Computed values

compound	symmetry	system	theory	remark	formation energy from the elements [eV/atom]
Mg5PdSn	P4/mmm	-	GGA-PBEsol	-	-0.34
NaAlSi	P-6m2	-	PET-OMAD-S (machine-learned potential)	-	0.05
MgSc2SiN4	I-42m	-	RPA@r2SCAN	-	-1.40
strontium orthogermanate	Fddd	-	r2SCAN+D3(BJ)	-	-2.77
Ti4GaSn	P-6m2	-	GGA-PBEsol	-	-0.41
Au3Ag3Al2	P-62m	-	optB88-vdW	doubtful: it includes the strain energy of another functional's geometry	-0.21
ordered PbS0.2Se0.6Te0.2	I4mm	-	PET-OMat-S (machine-learned potential)	-	-0.51
Ru4PdSi5	P4/mmm	-	MS-B86bl	doubtful: it includes the strain energy of another functional's geometry	-0.58
NbWSe4	P2/m	-	r2SCAN+rVV10	-	-0.65
SnHg2Se2Te	Imm2	-	GGA-PBEsol	-	-0.16
InAl4Sb3As2	I-4m2	-	DFT-LDA	-	-0.20
ordered PbS0.2Te0.8	R-3m	-	r²SCAN	-	-0.53
NbZr3Ti2N6	P-3m1	-	PET-OMat-S (machine-learned potential)	-	-1.63
W4S5Se3	Pm	-	rVV10	-	-0.62
ScTi2TaO8	I-4m2	-	GGA-PBEsol	-	-3.04
YPt3P	P4mm	-	rSCAN	-	-1.10
InLuZn	P-62m	-	AM05	doubtful: it includes the strain energy of another functional's geometry	-0.38
Mo2RuAl	Immm	-	GGA-PBEsol	-	-0.29
MoCu3Zn2	P4/mmm	-	LAK	doubtful: it includes the strain energy of another functional's geometry	0.06
Ca2La2Ir	P4/mmm	-	vdW-DF-C09	-	-0.23
NaAgZnSnS4	I-4	-	PET-OMat-S (machine-learned potential)	-	-0.60
YScB4	Pmmm	1 + 1 superlattice	HSE	doubtful: it includes the strain energy of another functional's geometry	-0.74
CaAgCu4	F-43m	-	MS2	doubtful: it includes the strain energy of another functional's geometry	-0.08
Sr2Ag3AuAl6	P-6m2	-	HSE	-	-0.35